Calculated properties

a mean-field microkinetic model on rev-vdW-DF2 (worse than guessing on published processes) run on thermal ALD of Cu on Cu(111) from Cu(P(CH3)3)(acac), then O2, then NH3, doses: 10 Pa for 2 s then 100 Pa for 10 s then 100 Pa for 10 s, with 5 s purges, acac: acetylacetonate (remark: this model missed its lab check; the model has no sink for the precursor's carbon, so any that stays limits growth; saturation is unsure, as dense layers rebuild the surface; no growth of Cu, with solid C favoured; that may be false, as this functional puts deposition too far uphill; not yet steady; a gap in growth may be false, as a full layer can jam in the model) finished: net Cu growth per cycle (300 °C) = 0.079 atoms/nm²